According to r2SCAN+rVV10, BaPbI4 [C2/m] has an electron effective mass of 0.50 m0.
At the r2SCAN+rVV10 level, KTlAg2I4 [I222] shows an electron effective mass of 1.80 m0.
At the r2SCAN+rVV10 level, CsTlTiSe3 [C2/m] shows an electron effective mass of 5.70 m0.
According to r2SCAN+rVV10, K3Bi3NpS8 [R-3m] has an electron effective mass of 12.00 m0.
According to DFT-r2SCAN, Li4(OH)3Br [P21/m] has an electron effective mass of 0.56 m0.
According to r2SCAN+U+rVV10, Rb2NiCl5 [I4mm] has an electron effective mass of 3.30 m0.
According to r2SCAN+U, Mn15CrO32 [C2/m] has an electron effective mass of 19.00 m0.
According to DFT-r2SCAN, In2SiClF5 [I4mm] has an electron effective mass of 0.71 m0.
According to r2SCAN+rVV10, K5CoO2Te [P4/mmm] has an electron effective mass of 0.91 m0.
According to r2SCAN+rVV10, AlPSe2S2 [P1] has an electron effective mass of 0.72 m0.
According to DFT-r2SCAN, Ca2NI [P6_3/mmc] has an electron effective mass of 0.74 m0.
According to DFT-r2SCAN, potassium calcium carbonate fluoride (KCa(CO3)F) [P-6m2] has an electron effective mass of 0.62 m0.
According to r2SCAN+rVV10, C4H2Cl2N2S [P2_1/c] has an electron effective mass of 7.70 m0.
At the r2SCAN+rVV10 level, Tl9GdTe6 [I4/m] shows an electron effective mass of 0.21 m0.
According to DFT-r2SCAN, CsMgZn3P3 [Pmm2] has an electron effective mass of 0.28 m0.
According to DFT-r2SCAN, α-cristobalite germanium dioxide [P4_12_12] has an electron effective mass of 0.46 m0.
According to r2SCAN+rVV10, Cs2SrMgAs2 [P-4m2] has an electron effective mass of 0.22 m0.
According to r2SCAN+rVV10, Ba2SiP4 [Pnma] has an electron effective mass of 1.10 m0.
At the DFT-r2SCAN level, tetragonal barium carbide [I4/mmm] shows an electron effective mass of 0.51 m0.
According to r2SCAN+rVV10, C16H14CdN6S4 [P-1] has an electron effective mass of 9.70 m0.
According to r2SCAN+rVV10, Re4O9Cl8 [P-1] has an electron effective mass of 32.00 m0.
At the r2SCAN+rVV10 level, C6H6AgNO2 [P2_1/c] shows an electron effective mass of 8.10 m0.
At the r2SCAN+rVV10 level, γ′-gallium selenide shows an electron effective mass of 0.16 m0. Experimentally, GaSe (phase not stated) has an electron mass of 0.5 m_e (in the basal plane).
According to r2SCAN+U, BaCo2(PO4)2 [R-3] has an electron effective mass of 6.60 m0.
According to r2SCAN+rVV10, Cs2PBr5 [I4mm] has an electron effective mass of 0.70 m0.
At the DFT-r2SCAN level, Li3ScP2 [P-3m1] shows an electron effective mass of 0.43 m0.
According to DFT-r2SCAN, BiV3O9 [C2221] has an electron effective mass of 9.40 m0.
According to DFT-r2SCAN, lanthanum oxycarbonate (La2O2(CO3)) [C2/c] has an electron effective mass of 1.50 m0.
At the r2SCAN+U level, MnP2O7 [P-1] shows an electron effective mass of 6.10 m0.
At the DFT-r2SCAN level, CuSbF7 [Imma] shows an electron effective mass of 8.40 m0.
According to r2SCAN+rVV10, C14H14CdO8 [P-1] has an electron effective mass of 7.00 m0.
According to DFT-r2SCAN, BaPbBr2F2 [P4mm] has an electron effective mass of 0.44 m0.